Calculations on tetragonal B1 Na1 O4 Si1 [I4̄] with r2SCAN yield a D_calc of 2.79 g/cm³ and an atomization energy per atom of 6.05 eV atom⁻¹.